Computed values

* p(2×2)-reconstructed clean Ge(100) with buckled dimers, recoil ejection of Ge from the surface, kick along the outward normal to the Ge atom, which has 4 Ge-Ge bonds to the surface and lies 1.62 Å below the highest atom, 1.28 nm² cell at 0 K, one trajectory after a recoil of 9.06 eV: r2SCAN molecular dynamics E_⊥(Ge) at t = 10.46 fs 8.19 eV, E_⊥(Ge) at t = 22.62 fs 6.32 eV, E_⊥(Ge) at t = 36.17 fs 5.00 eV, E_⊥(Ge) at t = 50.72 fs 4.23 eV, E_⊥(Ge) at t = 66.25 fs 3.60 eV, E_⊥(Ge) at t = 83.35 fs 2.83 eV